DFT-r2SCAN gives a (11-20) slab of BaSrPtZn in R3m (8.9 Å film) a mean nearest-neighbor separation of 2.803 Å, a film thickness (nucleus to nucleus) of 6.940 Å and a smallest interatomic separation of 2.476 Å.